Simulation summary

intermetallic YRh₃Ga₂ (No. 164); DFT-r2SCAN; net magnetic moment 0.00 μB/atom